ωB97X-D3(BJ) gives vapor-phase SiHCl insertion into a bond of MoCl5 producing Mo(SiHCl2)Cl4 (remark: an atom bridges the metal and another atom in the product) a net atomic charge of Mo in the product from Hirshfeld population analysis of 0.51 e and a net atomic charge of Si in the product from Hirshfeld population analysis of 0.23 e.

ωB97X-D3(BJ) predicts that the gas-phase addition Mo((CH3)3CN)2Cl2 + NH3 → Mo((CH3)3CNH)((CH3)3CN)(NH2)Cl2 has a net atomic charge of Mo in the product from Hirshfeld population analysis of 0.75 e.